First-principles data

| Crystal | Space group | Method | Result |
|---|---|---|---|
| HgAu2S2 | Ibam, no. 72 | r2SCAN+rVV10 | atomic volume 23.9 A^3/atom |
| Sr2CuIrO6 | I4/m, no. 87 | DFT (PBEsol) | net spin moment 0.00 μB per atom |
| ScVSi | P4/nmm, no. 129 | r2SCAN meta-GGA | highest magnetic moment on any atom 0.22 Bohr magnetons; μ_0M_s 0.14 T; abs(P(E_F)) 27 %; energetic preference for ferromagnetism over the lowest-lying alternative ordering 6 meV per magnetic atom |
| PbMg(CO3)2 | R-3, no. 148 | DD-RSH-CAM with spin-orbit coupling | theoretical E_g^dir − E_g (DD-RSH-CAM) 0.13 eV |